compound	symmetry	theory	bulk modulus B [GPa]
rhombohedral Mg₂FePtO₆	R3̄, #148	SevenNet-0 (machine-learned potential)	140